At the r2SCAN+rVV10 level, PaHBr₂ (space group No. 160) shows a volume of 23.2 Å³ per atom.